Calculated properties

Crystal  Space group  Case  Theory  Result
Al$_{3}$P$_{2}$As  Pm, no. 6  gallium substitutional on aluminum (site 5 of 6), substituted fraction x = 1/12  DFT-PBEsol  computed widest gap near the Fermi level 1.177 eV; computed gap between filled and empty levels 1.177 eV
Hf$_{2}$ZrTiO$_{8}$  C2/m, no. 12  neutral missing hafnium atom, supercell size: 36 atoms  optB86b-vdW+U  net spin moment of the cell 3.909 μB; largest spin moment on one atom 0.494 μB